Simulation summary

SiH₂Cl* → SiH₂* + Cl* on C49 TiSi₂(021) (Si-terminated, a < c < b setting); rev-vdW-DF2; Si–Cl distance in the transition state, breaking bond: 2.75 Å; modulus of the imaginary harmonic frequency of the transition structure on a rigid slab: 45 cm⁻¹; q_ads(TS), net Bader charge: -0.68 e; ZPE correction to the forward barrier: -0.04 eV
the reaction SiCl2F2* → SiClF2* + Cl* on Si-terminated CoSi2(111); rev-vdW-DF2; Si–Cl distance in the transition state, breaking bond: 2.21 Å; modulus of the imaginary harmonic frequency of the transition structure on a rigid slab: 121 cm⁻¹; q_ads(TS), net Bader charge: -0.21 e; ZPE correction to the forward barrier: -0.03 eV
the reaction SiClOC(CH3)(CHC(CH3)(O))* → SiOC(CH3)(CHC(CH3)(O))* + Cl* on Ni/Si-terminated NiSi(111); rev-vdW-DF2; Si–Cl distance in the transition state, breaking bond: 2.45 Å; modulus of the imaginary harmonic frequency of the transition structure on a rigid slab: 65 cm⁻¹; q_ads(TS), net Bader charge: -2.68 e; ZPE correction to the forward barrier: -0.02 eV
step c-[CH(SiCl₂)CHCHCHCH](ad) → c-[CH(SiCl)CHCHCHCH](ad) + Cl(ad) on the Si-terminated (112) facet of tetragonal-phase MoSi₂; rev-vdW-DF2 (remark: the surface itself rearranges); Si–Cl distance in the transition state, breaking bond: 2.92 Å; modulus of the imaginary harmonic frequency of the transition structure on a rigid slab: 84 cm⁻¹; q_ads(TS), net Bader charge: -2.73 e; ZPE correction to the forward barrier: -0.02 eV
*SiCl₄ → *SiCl₃ + *Cl over Cu(111); rev-vdW-DF2; Si–Cl distance in the transition state, breaking bond: 2.14 Å; modulus of the imaginary harmonic frequency of the transition structure on a rigid slab: 127 cm⁻¹; q_ads(TS), net Bader charge: -0.29 e; ZPE correction to the forward barrier: -0.04 eV
bond scission step SiCl₃OCH(CH₂N(CH₃)₂)(CH₃)* → SiCl₂OCH(CH₂N(CH₃)₂)(CH₃)* + Cl* on the Si termination of NiSi₂(111); rev-vdW-DF2; Si–Cl distance in the transition state, breaking bond: 2.29 Å; modulus of the imaginary harmonic frequency of the transition structure on a rigid slab: 75 cm⁻¹; q_ads(TS), net Bader charge: -0.51 e; ZPE correction to the forward barrier: -0.04 eV
the reaction SiClF* → SiF* + Cl* on Si-terminated IrSi(011) (axes b < a < c); rev-vdW-DF2; Si–Cl distance in the transition state, breaking bond: 3.58 Å; modulus of the imaginary harmonic frequency of the transition structure on a rigid slab: 129 cm⁻¹; q_ads(TS), net Bader charge: 0.24 e; ZPE correction to the forward barrier: -0.02 eV
the reaction SiCl2N(CH3)2* → SiClN(CH3)2* + Cl* on Si-terminated tetragonal WSi2(112); rev-vdW-DF2; Si–Cl distance in the transition state, breaking bond: 2.40 Å; modulus of the imaginary harmonic frequency of the transition structure on a rigid slab: 56 cm⁻¹; q_ads(TS), net Bader charge: -0.59 e; ZPE correction to the forward barrier: -0.03 eV